DFT results

tetragonal CdGeAs₂(110) on top of tetragonal CdSiAs₂(110); HSE06 hybrid DFT (remark: not checked against measurements); valence offset (film less substrate): 0.25 eV; conduction offset (film less substrate): -0.76 eV
interface between Na(110) and SrO-ended SrTiO₃(001); r²SCAN+rVV10; spacing: 2.52 Å
interface between Pb(001) and Nb₂O₅(110); r²SCAN+rVV10; spacing: 2.35 Å
AlN–In₀.₁₂₅Al₀.₄₃₇₅Ga₀.₄₃₇₅N heterointerface, pseudomorphic on AlN(0001); HSE06 + SOC; electron barrier from the first layer into the second: -1.395 eV; theoretical first layer's gap: 5.636 eV; theoretical second layer's gap: 3.598 eV
Hf3Si2 on Si(001), with segregated Zr; r²SCAN with HSE06 band edges (remark: this method failed its lab check); electron barrier: 0.22 eV; hole barrier: 0.90 eV
Pb(110)/MoTe₂ monolayer junction; r²SCAN+rVV10; unrelaxed work of separation: 0.447 J/m²; spacing: 3.203 Å; work function of the contact: 3.772 eV; change of vacuum level on adding the sheet: 0.335 eV
NiB on Ga2AsP(001); r2SCAN meta-GGA; interface energy: 1.02 J/m²
rhombohedral TeO₃(101̄1) with a tetragonal Y₂Ge₂O₇(001) overlayer; r²SCAN+rVV10; shortest distance across: 1.88 Å